Computed values

1. rhombohedral RbPbCl<sub>3</sub> [R-3, No. 148], (11-20) plane strained biaxially by +0.8%: DFT-r2SCAN strain energy per atom 0.104 meV/atom, avg. in-plane stress (+ = tension) 0.101 GPa
2. Ru8Si [I4/mmm], +1.2% uniaxial strain along [110]: PET-OMat-S (machine-learned potential) strain energy per atom 1.548 meV/atom, uniaxial normal stress (compression negative) 3.052 GPa
3. WZ GaAs, +3.6% [0001]/[1-100] shear strain: PBEsol+D3(BJ) strain energy per atom 3.142 meV/atom, shear stress τ 1.243 GPa
4. tetragonal Ca<sub>3</sub>Ag<sub>2</sub>Ga [P4/mmm, No. 123], (100) plane strained biaxially by -2%: DFT-r2SCAN (remark: doubtful) strain energy per atom 5.576 meV/atom
5. monoclinic C<sub>4</sub>H<sub>10</sub>Cl<sub>2</sub>N<sub>10</sub>Zn [C2/c, No. 15], (001) plane strained biaxially by +2.4%: r²SCAN+D3(BJ) strain energy per atom 0.890 meV/atom, avg. in-plane stress (+ = tension) 0.520 GPa
6. CuMnO2 [P-1], +2% uniaxial strain along [100], other dimensions held: DFT-r2SCAN (remark: doubtful: two programs disagree under PBEsol) strain energy per atom 3.266 meV/atom
7. HfScCu2Si2 [P21/m], +2.4% biaxial strain in the (100) plane, other dimensions held: DFT-r2SCAN (remark: doubtful) strain energy per atom 17.98 meV/atom
8. orthorhombic SbInO<sub>3</sub> [Pnma, No. 62], +3.6% [010]/[001] shear strain: PET-OMAD-S (machine-learned potential) strain energy per atom 3.695 meV/atom, shear stress τ 2.477 GPa
9. monoclinic LaYbH<sub>2</sub>O<sub>4</sub> [Pm, No. 6], -2.4% (100) biaxial strain, out-of-plane dimension fixed: r²SCAN+rVV10 (remark: 4f levels left out) strain energy per atom 12.12 meV/atom, avg. in-plane stress (+ = tension) -6.842 GPa
10. AuCu5 [Pmmn], +1.5% uniaxial strain along [001]: PET-OMat-S (machine-learned potential) strain energy per atom 0.786 meV/atom, uniaxial normal stress (compression negative) 1.259 GPa
11. orthorhombic LaZn<sub>2</sub>GeC [Cmcm, No. 63], +1.6% (001) biaxial strain, out-of-plane dimension fixed: PET-MAD-S 1.6 (machine-learned potential) strain energy per atom 5.604 meV/atom, avg. in-plane stress (+ = tension) 3.079 GPa
12. Co10NiPtAl4 [Imm2], -4.5% uniaxial strain along [100], other dimensions held: EAM (force field) strain energy per atom 16.31 meV/atom, uniaxial normal stress (compression negative) -10.01 GPa
13. trigonal In<sub>4</sub>GaAlN<sub>6</sub> [P3, No. 143], +3% [11-20]/[1-100] shear strain: DFT-PBEsol strain energy per atom 2.629 meV/atom, shear stress τ 2.043 GPa
14. 2H-MoTe<sub>2</sub>, +4.5% [11-20]/[0001] shear strain: rVV10 strain energy per atom 2.597 meV/atom, shear stress τ 0.657 GPa
15. orthorhombic Si<sub>2</sub>CP<sub>4</sub> [Aea2, No. 41], +1.8% [010]/[100] shear strain: PET-MAD-S 1.6 (machine-learned potential) strain energy per atom -0.005 meV/atom, shear stress τ -0.053 GPa
16. trigonal PdAg<sub>2</sub>Cu<sub>3</sub>Sn<sub>6</sub> [P3m1, No. 156], uniaxial [0001] strain of -1%: PET-OMAD-S (machine-learned potential) strain energy per atom 0.567 meV/atom, uniaxial normal stress (compression negative) -0.958 GPa
17. triclinic ZnInGaSe<sub>3</sub>Te [P1, No. 1], under uniaxial strain of +2.4% in the [100] direction, other dimensions fixed: PET-OMAD-S (machine-learned potential) strain energy per atom 2.302 meV/atom, uniaxial normal stress (compression negative) 1.139 GPa
18. HfSn4S8Se2 [C2/m], -3% biaxial strain in the (001) plane: rev-vdW-DF2 strain energy per atom 11.98 meV/atom, avg. in-plane stress (+ = tension) -2.781 GPa
19. monoclinic Fe<sub>2</sub>Pt<sub>3</sub>Ni<sub>2</sub> [Cm, No. 8], (010) plane strained biaxially by -1%: PET-OMat-S (machine-learned potential) strain energy per atom 4.225 meV/atom, avg. in-plane stress (+ = tension) -3.920 GPa
20. h-ZrRuP, +1% (11-20) biaxial strain, out-of-plane dimension fixed: DFT-r2SCAN strain energy per atom 4.544 meV/atom, avg. in-plane stress (+ = tension) 4.808 GPa
21. tetragonal Mn<sub>5</sub>Fe<sub>2</sub>Co<sub>3</sub> [P4/mmm, No. 123], (100) plane strained biaxially by -2%: SevenNet-l3i5 (machine-learned potential) strain energy per atom -1.785 meV/atom, avg. in-plane stress (+ = tension) 0.945 GPa
22. LaNiAl [P-62m], +2.4% biaxial strain in the (0001) plane: PET-OMAD-S (machine-learned potential) strain energy per atom 4.054 meV/atom, avg. in-plane stress (+ = tension) 0.493 GPa
23. tetragonal PdCu<sub>8</sub> [I4/mmm, No. 139], uniaxial [001] strain of +2.4%: DFT-PBEsol strain energy per atom 1.782 meV/atom, uniaxial normal stress (compression negative) 2.332 GPa
24. YAlO3 [Pnma], +3% biaxial strain in the (100) plane, other dimensions held: PET-OMat-S (machine-learned potential) strain energy per atom 25.25 meV/atom, avg. in-plane stress (+ = tension) 12.02 GPa